Calculated properties

r2SCAN predicts that interstitial Cu (Cu_{i}) in 4H-SiC in P6_3mc, #186 (in the most stable geometry along its diffusion pathway) (remark: a rival form or path lies close; not checked against measurements) has a lowest principal value of the force dipole tensor at defect charge q = +1, Fermi level at the top of the valence band (positive when it dilates the crystal) of 11.6 eV, a P2 (principal elastic dipole components ordered P1 ≤ P2 ≤ P3, positive = expansive), q = +1, EF = E_VBM of 16.0 eV and a most positive principal value of the elastic dipole tensor for charge state +1, Fermi level pinned at the VBM (positive for an expansive defect) of 16.0 eV.

rev-vdW-DF2 predicts that CH2CH on Rh(111) has a Bader charge on the adsorbate (net) of -0.24 e, a ΔΦ upon adsorption (1 adsorbate per 1.01 nm²) of -0.40 eV and a highest harmonic wavenumber of the adsorbate of 3069 cm-1.

B3LYP-D4/C-PCM gives the intermediate in the aqueous cleavage of the Ge-O bond of Ge(GeH3)3-OH (a cluster model of germanium) by HF with H3O⁺ (3 further explicit waters, etchant at 1 mol/L, its parts already together, associative path; at this point: adduct) a d(Ge–O) for the bond to the leaving group of 2.488 angstrom, a length of the new Ge-F bond of 1.956 angstrom and an entering group–reaction centre–leaving group bond angle of 178 °.

RPBE//rev-vdW-DF2 predicts that CH3N(CH3)CHC(CH3)(O)O* dissociation into CH3N(CH)CH3* and CH3C(O)O* on Cu(111) (remark: not checked against measurements) has a reaction energy for separately adsorbed reactants and products of -0.99 eV.